{"formula": "orthorhombic S3Sc4", "sg": "Cmmm, #65", "case": "neutral sulfur vacancy (site 1 of 2), 28-atom cell, Sc-rich", "xc": "r2SCAN+D3(BJ)", "formation enthalpy [eV]": 0.80}
{"formula": "(11-20)-oriented rhombohedral Al2Ga3P2Sb3 surface", "sg": "R3m, #160", "case": "6.2 Å film", "xc": "GGA-PBEsol", "remark": "doubtful: the gap is so narrow that the bands may be crossed or inverted", "computed minimum direct band gap [eV]": 0.178}